First-principles data

Ca2Hf3Ta2O13 (P-1)
functional: r2SCAN
ΔE$_f$: -3.5 eV per atom

LiPd2ScTe2 (P-4m2)
functional: r2SCAN
ΔE$_f$: -1.0 eV per atom